First-principles data

MACE-MPA-0 (machine-learned potential) run on MgTiGa6 [P4/mmm, No. 123] finished: lowest ω_opt(Γ) (< 0 if imaginary) = 70.29 cm^-1
rVV10 run on TaSe2 [P-6m2], -3% biaxial strain in the (0001) plane, other dimensions held finished: lowest ω_opt(Γ) (< 0 if imaginary) = 15.39 cm^-1
r2SCAN+rVV10 run on 2H-WTe2 [P63/mmc, No. 194] finished: lowest ω_opt(Γ) (< 0 if imaginary) = 21.68 cm^-1, isotropic average of the lattice thermal conductivity tensor at 300 K = 19.31 W/m·K, κ_lat ⊥ c at 300 K = 27.68 W/m·K, isotopically pure lattice thermal conductivity κ_pure at 300 K, averaged over x, y and z = 19.93 W/m·K
MACE-MPA-0 (machine-learned potential) run on Sr2AgO4 [I4/mmm, No. 139] finished: lowest ω_opt(Γ) (< 0 if imaginary) = 74.22 cm^-1
r²SCAN run on Y2Se3 [C2/m, No. 12], biaxially strained by -1.5% in the (001) plane finished: lowest ω_opt(Γ) (< 0 if imaginary) = 78.68 cm^-1
GFN1-xTB (tight binding) run on Ga4NP2As [Cm, No. 8], +2.4% biaxial strain in (001), no Poisson relaxation finished: lowest ω_opt(Γ) (< 0 if imaginary) = 65.72 cm^-1
GGA-PBEsol run on Pd4Au [Immm, No. 71] finished: lowest ω_opt(Γ) (< 0 if imaginary) = 67.72 cm^-1
GGA-PBEsol run on KTlI2 [R3m, No. 160] finished: lowest ω_opt(Γ) (< 0 if imaginary) = 43.05 cm^-1, orientationally averaged electronic relative permittivity ε_r,∞ = 4.141, direction-averaged n(0) = 2.035, birefringence (n_e − n_o) = -0.019
GGA-PBEsol run on CaNiPN [P4/nmm, No. 129] finished: lowest ω_opt(Γ) (< 0 if imaginary) = 158.9 cm^-1, ab-plane electron-phonon resistivity at 300 K = 21.05 μΩ·cm, ρ_c (phonon-limited, 300 K) = 90.02 μΩ·cm, EPC constant λ = 0.307, mean free path of electrons at 300 K = 6.229 nm
MACE-MPA-0 (machine-learned potential) run on MgCd3SeSTe2 [Pm, No. 6] finished: lowest ω_opt(Γ) (< 0 if imaginary) = 30.80 cm^-1
GGA-PBEsol run on Ca2MgN2 [C2/m, No. 12], biaxially strained by -1% in the (001) plane finished: lowest ω_opt(Γ) (< 0 if imaginary) = 147.6 cm^-1
PET-OMat-S (machine-learned potential) run on MgHg2ZnS4 [R3m, No. 160] finished: lowest ω_opt(Γ) (< 0 if imaginary) = 24.04 cm^-1, isotropic average of the lattice thermal conductivity tensor at 300 K = 2.485 W/m·K, κ_lat ⊥ c at 300 K = 3.104 W/m·K, lattice thermal conductivity κ_L along c at 300 K = 1.247 W/m·K, isotopically pure lattice thermal conductivity κ_pure at 300 K, averaged over x, y and z = 2.523 W/m·K
HSE run on Ti6CSb [R-3, No. 148] finished: lowest ω_opt(Γ) (< 0 if imaginary) = 93.68 cm^-1
GGA-PBEsol run on Li2Ag2SeTe [P-6m2, No. 187] finished: lowest ω_opt(Γ) (< 0 if imaginary) = -80.34 cm^-1
SevenNet-l3i5 (machine-learned potential) run on YPd [Cmcm, No. 63] finished: lowest ω_opt(Γ) (< 0 if imaginary) = 76.70 cm^-1
MACE-MPA-0 (machine-learned potential) run on YPd6Sb [P4/mmm, No. 123] finished: lowest ω_opt(Γ) (< 0 if imaginary) = 64.86 cm^-1
PET-OMAD-S (machine-learned potential) run on Ba2Ga3Si [P-6m2, No. 187] finished: lowest ω_opt(Γ) (< 0 if imaginary) = 27.97 cm^-1
r²SCAN run on Ru5Ni [P-6m2], +3.6% uniaxial strain along [1-100] finished: lowest ω_opt(Γ) (< 0 if imaginary) = 80.46 cm^-1
HSE run on YTiN [P4/nmm, No. 129] finished: lowest ω_opt(Γ) (< 0 if imaginary) = 154.8 cm^-1
r²SCAN run on Ba2CrSbO6 [Fm-3m, No. 225] finished: lowest ω_opt(Γ) (< 0 if imaginary) = 133.3 cm^-1
r2SCAN+D3(BJ)-ATM run on scheelite-type LuVO4 [I41/a] finished: lowest ω_opt(Γ) (< 0 if imaginary) = 115.2 cm^-1, orientationally averaged electronic relative permittivity ε_r,∞ = 4.862, direction-averaged n(0) = 2.205, birefringence (n_e − n_o) = -0.115
DFT-LDA run on Pb3SnSe3Te [R3m, No. 160], biaxially strained by -3% in the (0001) plane (remark: doubtful: differences from other cells or methods may come from unequal k-meshes, smearings or other settings) finished: lowest ω_opt(Γ) (< 0 if imaginary) = 20.55 cm^-1
HSE run on TiS2 [P42/mnm] finished: lowest ω_opt(Γ) (< 0 if imaginary) = -73.45 cm^-1
GGA-PBEsol run on Mg3Hf2TiIr3Ga3 [Imm2, No. 44], +3.6% biaxial strain in (001), no Poisson relaxation finished: lowest ω_opt(Γ) (< 0 if imaginary) = 48.44 cm^-1
r²SCAN run on Mg2YAu2 [I4/mmm] finished: lowest ω_opt(Γ) (< 0 if imaginary) = 65.68 cm^-1
GGA-PBEsol run on MgGa2SiN4 [I-42m, No. 121], biaxially strained by +3% in the (001) plane finished: lowest ω_opt(Γ) (< 0 if imaginary) = 200.8 cm^-1, isotropic average of the lattice thermal conductivity tensor at 300 K = 59.33 W/m·K, κ_lat ⊥ c at 300 K = 62.52 W/m·K, isotopically pure lattice thermal conductivity κ_pure at 300 K, averaged over x, y and z = 62.48 W/m·K
GGA-PBEsol run on B2 RhAl [Pm-3m, No. 221], -3% biaxial strain in (110), no Poisson relaxation finished: lowest ω_opt(Γ) (< 0 if imaginary) = 304.6 cm^-1
GGA-PBEsol run on Ba4SeTe3 [Pmmm, No. 47], biaxially strained by -1.6% in the (001) plane finished: lowest ω_opt(Γ) (< 0 if imaginary) = 38.50 cm^-1, orientationally averaged electronic relative permittivity ε_r,∞ = 6.201, direction-averaged n(0) = 2.490
r²SCAN run on weberite-type La3TaO7 [Cmcm], +0.5% uniaxial strain along [100] finished: lowest ω_opt(Γ) (< 0 if imaginary) = -31.21 cm^-1, orientationally averaged electronic relative permittivity ε_r,∞ = 4.480, direction-averaged n(0) = 2.116
HSE run on chalcopyrite CdSnP2, shear strain of +4.5% between the [001] and [100] directions finished: lowest ω_opt(Γ) (< 0 if imaginary) = 62.13 cm^-1
GGA-PBEsol run on MoSnS4 [I-4] finished: lowest ω_opt(Γ) (< 0 if imaginary) = 18.18 cm^-1
HSE12 run on Sc2PN [P4/mmm, No. 123], P = 3 GPa finished: lowest ω_opt(Γ) (< 0 if imaginary) = -199.2 cm^-1